Simulation summary

When As2Te2Se (P2_1/c) is calculated with r²SCAN+rVV10, the volume is 29.1 Å³/atom.
We ran r²SCAN+U on Ba7Ca2Mn5O20 (C2) and found that its volume is 14.8 Å³/atom.
When Fe4CoNi (P4/mmm) is calculated with r2SCAN meta-GGA, the volume is 11.6 Å³/atom.
When TlAgBi2Se4 (R-3m) is calculated with r²SCAN+rVV10, the volume is 26.9 Å³/atom.